First-principles data

| Crystal | Symmetry | Case | Method | Remark | Result |
|---|---|---|---|---|---|
| ferroelectric orthorhombic HfO₂ | - | pair made of titanium incorporated on the hafnium sublattice and magnesium incorporated on the hafnium sublattice (TiHf–MgHf), charge -1, spin 1/2, about C1 symmetry, nucleus: O with 1 Mg at 2.08 Å and 2 Hf at 2.24 to 2.25 Å, with the most spin | r2SCAN on HSE06 geometries | this charge is never the stable one; the electron may be partly the host's own; in a test radical the isotropic part was over 25% off the all-electron value | ¹⁷O hyperfine coupling (Axx + Ayy + Azz)/3 -93.2 MHz; electron–nuclear dipolar coupling constant T for ¹⁷O (A∥ = A_iso + 2T) -115 MHz |
| sapphire (Al₂O₃) | - | tantalum incorporated on the aluminum sublattice (TaAl), charge 0, spin 1, about C3 symmetry, nucleus: O with 3 Al at 1.81 to 1.97 Å and 1 Ta at 2.05 Å, 2.05 Å from the atom with the most spin, mean of 3 alike | PBEsol on HSE06 geometries | - | ¹⁷O hyperfine coupling (Axx + Ayy + Azz)/3 2.60 MHz; electron–nuclear dipolar coupling constant T for ¹⁷O (A∥ = A_iso + 2T) 2.32 MHz; nuclear quadrupole coupling constant of ¹⁷O 1.77 MHz; net spin within the atom's Voronoi cell 0.106 electrons |
| m-ZrO₂ | - | chromium incorporated on the zirconium sublattice (CrZr), charge 0, spin 1, about C1 symmetry, nucleus: O with 3 Zr at 2.06 to 2.15 Å, 2.8 Å from the atom with the most spin | r2SCAN on HSE06 geometries | in a test radical the isotropic part was over 25% off the all-electron value | ¹⁷O hyperfine coupling (Axx + Ayy + Azz)/3 -2.85 MHz; electron–nuclear dipolar coupling constant T for ¹⁷O (A∥ = A_iso + 2T) -1.14 MHz |
| Mg1 O1 | - | pair made of titanium incorporated on the magnesium sublattice and nitrogen incorporated on the oxygen sublattice (TiMg–NO), charge +2, spin 1/2, about C2v symmetry, nucleus: O with 1 Ti at 1.98 Å and 5 Mg at 2.14 to 2.28 Å, 2.81 Å from the atom with the most spin, mean of 4 alike | PBEsol on HSE06 geometries | - | ¹⁷O hyperfine coupling (Axx + Ayy + Azz)/3 -1.44 MHz; electron–nuclear dipolar coupling constant T for ¹⁷O (A∥ = A_iso + 2T) -4.30 MHz; nuclear quadrupole coupling constant of ¹⁷O -0.64 MHz; net spin within the atom's Voronoi cell 0.024 electrons |
| tetragonal Hf1 O4 Si1 | I4₁/amd | pair made of titanium incorporated on the hafnium sublattice and lanthanum incorporated on the hafnium sublattice (TiHf–LaHf), charge +1, spin 1, about C1 symmetry, nucleus: O with 1 Si at 1.66 Å and 2 Hf at 2.20 to 2.29 Å, 8.21 Å from the atom with the most spin | DD-PBE0 on HSE06 geometries | - | ¹⁷O hyperfine coupling (Axx + Ayy + Azz)/3 -27.8 MHz; electron–nuclear dipolar coupling constant T for ¹⁷O (A∥ = A_iso + 2T) -29.7 MHz; net spin within the atom's Voronoi cell 0.354 electrons |
| O1 Zn1 | - | pair made of an oxygen vacancy and silver incorporated on the zinc sublattice (VO–AgZn), charge +2, spin 1/2, about Cs symmetry, nucleus: O with 4 Zn at 1.90 to 2.08 Å, 3.02 Å from the atom with the most spin | DD-PBE0 on HSE06 geometries | - | ¹⁷O hyperfine coupling (Axx + Ayy + Azz)/3 -10.4 MHz; electron–nuclear dipolar coupling constant T for ¹⁷O (A∥ = A_iso + 2T) -2.42 MHz; nuclear quadrupole coupling constant of ¹⁷O -0.82 MHz; net spin within the atom's Voronoi cell 0.015 electrons |
| cubic Y₂O₃ | - | pair made of silicon incorporated on the yttrium sublattice and silicon incorporated on the yttrium sublattice (SiY–SiY), charge +1, spin 1/2, on the Y site with 6 O at a mean 2.28 Å and the Y site with 6 O at a mean 2.28 Å, about C1 symmetry, nucleus: O with 4 Y at 2.20 to 2.33 Å, 3.99 Å from the atom with the most spin | PBEsol on HSE06 geometries | this charge is never the stable one | ¹⁷O hyperfine coupling (Axx + Ayy + Azz)/3 -12.2 MHz; electron–nuclear dipolar coupling constant T for ¹⁷O (A∥ = A_iso + 2T) -1.95 MHz; nuclear quadrupole coupling constant of ¹⁷O -0.67 MHz; net spin within the atom's Voronoi cell 0.049 electrons |
| HfZrO4 | Pc | Al on Zr's site next to C on O's site, polar orthorhombic phase, Hf and Zr in alternate (001) planes, charge 0, spin 1/2, on the O site with 1 Hf and 2 Zr at a mean 2.11 Å, about C1 symmetry, nucleus: O with 2 Hf at 2.03 to 2.14 Å and 1 Zr at 2.09 Å, 2.73 Å from the atom with the most spin | r2SCAN on HSE06 geometries | in a test radical the isotropic part was over 25% off the all-electron value | ¹⁷O hyperfine coupling (Axx + Ayy + Azz)/3 -12.1 MHz; electron–nuclear dipolar coupling constant T for ¹⁷O (A∥ = A_iso + 2T) -4.44 MHz |
| β-Ga₂O₃ | C2/m | pair made of an oxygen vacancy and calcium incorporated on the gallium sublattice (VO–CaGa), charge +3, spin 1, on the Ga site with 4 O at a mean 1.84 Å and the O site with 3 Ga at a mean 1.91 Å, about C1 symmetry, nucleus: O with 2 Ga at 1.91 to 2.07 Å and 1 Ca at 2.37 Å, with the most spin, mean of 2 alike | DD-PBE0 on HSE06 geometries | - | ¹⁷O hyperfine coupling (Axx + Ayy + Azz)/3 -29.4 MHz; electron–nuclear dipolar coupling constant T for ¹⁷O (A∥ = A_iso + 2T) -63.7 MHz; nuclear quadrupole coupling constant of ¹⁷O -12.7 MHz; net spin within the atom's Voronoi cell 0.844 electrons |
| rutile SnO2 | P42/mnm | Co on Sn's site, charge -1, spin 2, about D2h symmetry, nucleus: O with 2 Sn at 2.03 to 2.04 Å and 1 Co at 2.04 Å, 2.04 Å from the atom with the most spin, mean of 4 alike | DD-PBE0 on HSE06 geometries | - | ¹⁷O hyperfine coupling (Axx + Ayy + Azz)/3 -15.6 MHz; electron–nuclear dipolar coupling constant T for ¹⁷O (A∥ = A_iso + 2T) -3.17 MHz; nuclear quadrupole coupling constant of ¹⁷O 5.70 MHz; net spin within the atom's Voronoi cell 0.108 electrons |
| rutile GeO₂ | - | iron incorporated on the germanium sublattice (FeGe), charge +1, spin 3/2, about D2h symmetry, nucleus: O with 3 Ge at 1.88 to 1.91 Å, 3.92 Å from the atom with the most spin, mean of 8 alike | DD-PBE0 on HSE06 geometries | - | ¹⁷O hyperfine coupling (Axx + Ayy + Azz)/3 -0.30 MHz; electron–nuclear dipolar coupling constant T for ¹⁷O (A∥ = A_iso + 2T) -0.30 MHz; nuclear quadrupole coupling constant of ¹⁷O 8.01 MHz; net spin within the atom's Voronoi cell 0.002 electrons |
| monoclinic Ga1 In1 O4 Zn1 | P2/m | pair made of magnesium incorporated on the zinc sublattice and lithium incorporated on the zinc sublattice (MgZn–LiZn), Ga and Zn ordered in rows, charge 0, spin 1/2, about C1 symmetry, nucleus: O with 2 Ga at 1.86 to 2.11 Å and 2 Zn at 2.03 to 2.04 Å, 2.65 Å from the atom with the most spin | HSE06 | - | ¹⁷O hyperfine coupling (Axx + Ayy + Azz)/3 -5.47 MHz; electron–nuclear dipolar coupling constant T for ¹⁷O (A∥ = A_iso + 2T) -9.55 MHz; nuclear quadrupole coupling constant of ¹⁷O -2.71 MHz; ηQ 0.41; net spin within the atom's Voronoi cell 0.051 electrons; s-orbital spin population in the atom's PAW sphere 0.001 electrons |
| bixbyite In₂O₃ | - | pair made of tin incorporated on the indium sublattice and nitrogen incorporated on the oxygen sublattice (SnIn–NO), charge +1, spin 1/2, on the In site with 6 O at a mean 2.18 Å, about C1 symmetry, nucleus: O with 4 In at 2.10 to 2.24 Å, 2.92 Å from the atom with the most spin | r2SCAN on HSE06 geometries | in a test radical the isotropic part was over 25% off the all-electron value | ¹⁷O hyperfine coupling (Axx + Ayy + Azz)/3 -6.36 MHz; electron–nuclear dipolar coupling constant T for ¹⁷O (A∥ = A_iso + 2T) -7.19 MHz |
| tetragonal O4 Si1 Zr1 | I4₁/amd | pair made of an oxygen vacancy and an oxygen vacancy (VO–VO), charge -1, spin 1/2, about C2 symmetry, nucleus: O with 1 Si at 1.64 Å and 2 Zr at 2.12 to 2.23 Å, 2.23 Å from the atom with the most spin, mean of 2 alike | r2SCAN on HSE06 geometries | this charge is never the stable one; in a test radical the isotropic part was over 25% off the all-electron value | ¹⁷O hyperfine coupling (Axx + Ayy + Azz)/3 -1.64 MHz; electron–nuclear dipolar coupling constant T for ¹⁷O (A∥ = A_iso + 2T) -1.72 MHz |
| rutile TiO₂ | - | pair made of an oxygen vacancy and magnesium incorporated on the titanium sublattice (VO–MgTi), charge +1, spin 1/2, about C1 symmetry, nucleus: O with 3 Ti at 1.92 to 2.10 Å, 2.59 Å from the atom with the most spin | PBEsol on HSE06 geometries | this charge is never the stable one | ¹⁷O hyperfine coupling (Axx + Ayy + Azz)/3 -6.50 MHz; electron–nuclear dipolar coupling constant T for ¹⁷O (A∥ = A_iso + 2T) -10.4 MHz; net spin within the atom's Voronoi cell 0.066 electrons |
| tetragonal SrTiO₃ | I4/mcm | technetium incorporated on the titanium sublattice (TcTi), charge -1, spin 1, about C2h symmetry, nucleus: O with 1 Ti at 1.86 Å, 1 Tc at 2.02 Å and 4 Sr at 2.75 to 2.80 Å, 2.02 Å from the atom with the most spin, mean of 2 alike | HSE06 | some of the distortion may be the host's own | ¹⁷O hyperfine coupling (Axx + Ayy + Azz)/3 0.60 MHz; electron–nuclear dipolar coupling constant T for ¹⁷O (A∥ = A_iso + 2T) 2.05 MHz; nuclear quadrupole coupling constant of ¹⁷O -2.05 MHz; ηQ 0.08; net spin within the atom's Voronoi cell 0.052 electrons; Np↑ − Np↓ in the atom's PAW sphere 0.026 electrons |
| hexagonal La2O3 | P-3m1 | N on O's site next to Sr on La's site, charge +3, spin 1/2, on the O site with 4 La at a mean 2.39 Å, about C1 symmetry, nucleus: O with 3 La at 2.36 to 2.40 Å and 1 Sr at 2.42 Å, 3.18 Å from the atom with the most spin | PBEsol on HSE06 geometries | - | ¹⁷O hyperfine coupling (Axx + Ayy + Azz)/3 -1.08 MHz; electron–nuclear dipolar coupling constant T for ¹⁷O (A∥ = A_iso + 2T) -1.14 MHz; nuclear quadrupole coupling constant of ¹⁷O 0.69 MHz; net spin within the atom's Voronoi cell 0.007 electrons |
| alpha-quartz SiO₂ | P3₂21 | pair made of an oxygen vacancy and sulfur incorporated on the oxygen sublattice (VO–SO), charge +1, spin 1/2, about C1 symmetry, nucleus: O with 2 Si at 1.61 to 1.62 Å, 3.19 Å from the atom with the most spin | HSE06 | this charge is never the stable one | ¹⁷O hyperfine coupling (Axx + Ayy + Azz)/3 -13.1 MHz; electron–nuclear dipolar coupling constant T for ¹⁷O (A∥ = A_iso + 2T) -1.77 MHz; nuclear quadrupole coupling constant of ¹⁷O -5.44 MHz; ηQ 0.23; net spin within the atom's Voronoi cell 0.026 electrons; s-orbital spin population in the atom's PAW sphere 0.002 electrons |